When Ir4Sn3Pb5 (space group P-43m, no. 215) is calculated with revTPSS, the E_mix (ref. IrSn2 and IrPb2, both Fm-3m) is 22.07 meV/atom.